We ran vdW-DF3-opt2 on HfS$_{2}$Cl$_{2}$ [C2/m] (remark: doubtful) and found that its mean electron effective mass is 2.28 m_e. We ran r2SCAN+D3(BJ)-ATM+SOC on an ultrathin sheet of Hf$_{2}$ZrSnS$_{8}$ [C2/m] (1L) and found that its mean electron effective mass is 0.39 m_e. When LiFeHfTiO6 [R3] is calculated with r²SCAN (remark: doubtful), the mean electron effective mass is 3.26 m_e. When an ultrathin sheet of MgPSe$_{3}$ [R-3] (N = 2 layers) is calculated with r2SCAN+D3(BJ) (remark: doubtful: two programs disagree under rVV10), the mean electron effective mass is 0.42 m_e. We ran r2SCAN+D3(BJ) on ordered Cd$_{0.375}$Hg$_{0.625}$O [P1] and found that its mean electron effective mass is 1.07 m_e. We ran LDA (VWN) on ordered GaTe$_{0.5}$Se$_{0.5}$ [Pnma] and found that its mean electron effective mass is 0.13 m_e. We ran N12 on ordered ScOCl$_{0.5}$Br$_{0.5}$ [Pmm2] (remark: doubtful) and found that its mean electron effective mass is 1.80 m_e. We ran r²SCAN on ScCuSeS [Cm] (remark: doubtful) and found that its mean electron effective mass is 0.74 m_e. When ordered BaCaSnAs$_{0.5}$P$_{1.5}$ [Cm] is calculated with r²SCAN (remark: doubtful), the mean electron effective mass is 0.33 m_e. We ran rVV10 on an ultrathin sheet of PbGeI$_{4}$ [C2/m] (1L) and found that its mean electron effective mass is 0.25 m_e. When Tl4CdHgSi2Te8 [P-42m] is calculated with optPBE-vdW, the mean electron effective mass is 0.18 m_e. When BaSn2O3 [Cmcm] is calculated with AM05, the mean electron effective mass is 0.21 m_e. When Ba$_{2}$AuO$_{2}$I [R-3m] is calculated with rev-vdW-DF2, the mean electron effective mass is 0.62 m_e. We ran SG4 on Ca$_{2}$PbBr$_{6}$ [P-31m] and found that its mean electron effective mass is 0.72 m_e. When ordered P$_{2}$Se$_{1.5}$S$_{1.5}$ [P2$_{1}$] is calculated with r2SCAN+D3(BJ), the mean electron effective mass is 1.40 m_e. We ran GGA-PBEsol on Ac$_{4}$Cd$_{4}$AsP$_{3}$O$_{4}$ [I4mm] and found that its mean electron effective mass is 0.27 m_e. We ran r²SCAN on CsNaPo [P4/nmm] and found that its mean electron effective mass is 0.20 m_e. When CaCd3O2S2 [Pmm2] is calculated with GGA-PBEsol, the mean electron effective mass is 0.15 m_e. When ordered Ba$_{0.2}$Sr$_{0.8}$O [C2/m] is calculated with DFT-LDA (remark: doubtful), the mean electron effective mass is 0.51 m_e. We ran r2SCAN+rVV10 on Ca$_{2}$MnRe$_{3}$O$_{16}$ [Cm] (remark: doubtful) and found that its mean electron effective mass is 7.56 m_e. We ran DFT-LDA on Li$_{3}$PO$_{4}$ (trilithium phosphate) [I-42m] and found that its mean electron effective mass is 0.64 m_e. When RbZnP [P63/mmc] is calculated with r2SCAN+D4 (remark: doubtful), the mean electron effective mass is 0.41 m_e. We ran DFT-LDA on ZnPSeS2 [C2/m] and found that its mean electron effective mass is 0.22 m_e. When AcGaF$_{6}$ [R-3m] is calculated with GGA-PBEsol, the mean electron effective mass is 0.47 m_e. We ran rev-vdW-DF2 on an ultrathin sheet of SnPS$_{3}$ [R-3] (N = 3 layers) (remark: doubtful: two programs disagree under rev-vdW-DF2) and found that its mean electron effective mass is 1.24 m_e. When K$_{2}$Li$_{2}$HfSe$_{4}$ [C2/m] is calculated with r2SCAN+rVV10+SOC (remark: doubtful), the mean electron effective mass is 0.48 m_e. We ran vdW-DF-cx on Y$_{2}$VAsO$_{8}$ [I-4m2] and found that its mean electron effective mass is 2.09 m_e. When La$_{2}$PbI$_{2}$ [R-3m] is calculated with r2SCAN+D3(BJ), the mean electron effective mass is 0.42 m_e. When Ag$_{2}$HgSiOTeSe$_{2}$ [Cm] is calculated with r²SCAN, the mean electron effective mass is 0.15 m_e. We ran GGA-PBEsol on Ba6PtS5 [C2/m] and found that its mean electron effective mass is 1.34 m_e. When ZrPt2S2Se4 [Cm] is calculated with TASK (remark: doubtful), the mean electron effective mass is 0.87 m_e. When LaAgSeTe [R-3m] is calculated with HISS, the mean electron effective mass is 0.69 m_e.